Computed values

| formula | symmetry | functional | result |
|---|---|---|---|
| CaHfN2O8 | P-3 | r2SCAN | Hill shear modulus 41.01 GPa; E_Hill 102.6 GPa; single-crystal elastic constant C11 130.7 GPa; single-crystal elastic constant C12 27.92 GPa; single-crystal elastic constant C13 46.63 GPa |
| Sr2Ag2CoO2Se2 | I4/mmm | MACE-MPA-0 (machine-learned potential) | bulk modulus 51 GPa |